Calculated properties

Compound	Case	Method	Remark	Result
bilayer of α-In2Se3-type In2S3 (fourfold side up) on α-In2Se3-type In2S3 (fourfold side down) in AbBcA CaBbC stacking	sites lettered from the bottom, anions in capitals	optB86b-vdW	not checked against measurements; sensitive to the choice of valence shells	energy relative to AbBcA BcAaB stacking 7.97 meV per unit cell; interlayer spacing between the facing atomic planes 2.938 Å
a-InGaZnO$_4$ at a low density of 5.53 g/cm³	hydroxyl's O at interstitial H (charge -1; with two electrons trapped on metals)	HSE06 on r2SCAN geometries	such values missed their lab check; a learned potential made the glass; some sites may ionize in a larger cell; some sites aren't minima in HSE06; most sites include a lasting rearrangement of the glass; most sites are probably less stable than at charge +1	size of the quadrupole coupling C_Q of ¹⁷O (mean over 32 sites) 5.93 MHz; size of the quadrupole coupling C_Q of ¹⁷O (lowest of 32 sites) 3.87 MHz; size of the quadrupole coupling C_Q of ¹⁷O (highest of 32 sites) 7.38 MHz; scatter (1σ) of the size of the quadrupole coupling C_Q of ¹⁷O (over 32 sites) 0.90 MHz; size of the quadrupole coupling C_Q of ¹⁷O (mean over the 5 sites where it's bonded to 1 Ga and 1 Zn) 6.66 MHz; size of the quadrupole coupling C_Q of ¹⁷O (mean over the 3 sites where it's bonded to 2 In) 5.90 MHz
180° DW on (21-30) in wurtzite-type CdS	an IDB* with a kink every 2½ cells, whose step moves those kinks, at -3% biaxial strain across the polar axis	r2SCAN+rVV10	this method missed its lab check	expansion across the wall 14 pm
amorphous In-Ga-Zn-O (In:Ga:Zn = 4:1:1)	In atom (bonded to 6 O at 2.06 to 2.36 Å), defect-free, quenched sample 3	LAK on r2SCAN geometries	such values missed their lab check, which had only other elements; a learned potential made the glass	quadrupole coupling C_Q of ¹¹⁵In -168 MHz
4H-CSi	P substituting for Si paired with a Si-site vacancy, 4H polytype, charge -1, spin 1, on the hexagonal site of Si and the quasi-cubic site of Si, about Cs symmetry, nucleus: Si with 4 C at 1.82 to 1.90 Å, 1.82 Å from the atom with the most spin, mean of 2 alike	HSE06	-	net spin on the atom (in its Voronoi cell) 0.002 electrons; net s spin on the atom (in its PAW sphere) -0.003 electrons; net p spin on the atom (in its PAW sphere) -0.007 electrons; net d spin on the atom (in its PAW sphere) 0.008 electrons
amorphous Ga$_2$O$_3$	Ga atom (neighbours O at 1.89, 1.94, 1.95 and 2.05 Å; H at 1.62 Å; nearest metal Ga at 2.73 Å; 1.62 Å from the defect) at interstitial H (charge -1; as H on metal; nearest metals Ga at 1.6 Å, Ga at 2.0 Å, Ga at 2.7 Å, Ga at 2.8 Å and Ga at 3.2 Å)	r²SCAN	such values missed their lab check; a learned potential made the glass; usually not the lowest form at this charge	quadrupole coupling C_Q of ⁷¹Ga -23.7 MHz; field-gradient asymmetry η 0.15
polar orthorhombic Pca2₁ Hf$_{0.5}$Zr$_{0.5}$O$_2$ with Y on an Hf site paired with a vacant O site at the 180° domain wall on (010)	with the tetragonal pattern kept and the polar layers in register, cations ordered in planes that alternate along c, charge +1, defect at (0, 0, 0) and (0.25, -0.25, 0.25) of the non-polar parent's cell, 3-fold O site, one defect per 53 Å² of wall, wall moving with oxygen staying in its cation tetrahedron	LDA on r2SCAN+rVV10 geometries	not checked against measurements	barrier for the same area of wall without the defect 0.080 eV
Mo/Si-terminated tetragonal MoSi$_2$(110) surface with an adsorbed CH$_3$ layer	1.25 nm² cell	rev-vdW-DF2	not checked against measurements	mean adsorption energy per adsorbate (negative if bound) (0.8 per nm²) -2.06 eV; mean adsorption energy per adsorbate (negative if bound) (5.6 per nm²) -2.05 eV; mean adsorption energy per adsorbate (negative if bound) (7.2 per nm²) -1.99 eV
AlN(10-10) with all Al on-top sites singly occupied by NH$_2$ and all N on-top sites by H	band of the symmetric N-C stretch of CH3 bonded to N (mixed with the rock of CH3 bonded to N; 3 modes per cell) at the reacting site after the step N-H* + Hf(NMe2)4 → N-Hf(NMe2)3* + HNMe2, 0.9 nm² cell	PBEsol	not checked against measurements; the product may have lower forms	infrared intensity (per cell, field normal to the surface) 19 km/mol
SiH$_4$ on GaN(0001), top Ga atoms three-quarters NH$_2$-terminated and one-quarter NH$_3$-terminated	coverage 0.95 per nm², intact	r2SCAN+rVV10	the slab has an unscreened polarization field	net Bader charge on the adsorbate -0.01 e; vacuum level shift on adsorption 0.10 eV
InAs (F-43m) with 6.25% of the In atoms replaced by Si (1.1×10²¹ cm⁻³)	periodic array of neutral dopants, at the undoped r2SCAN+rVV10 lattice, no spin-orbit coupling	TASK on r2SCAN geometries	the same calculation in HSE06 missed its lab check	calculated change in the band gap (undoped host with as many electrons in jellium) -0.037 eV
gas-phase dissociative electron attachment e⁻ + WCp(CO)2(NO) → WCp(CO)2 + NO⁻	-	PBE0-D3(BJ)//ωB97X-D3(BJ)	not checked against measurements; a ground state's spin is unsure	thermochemical threshold energy at 0 K 3.94 eV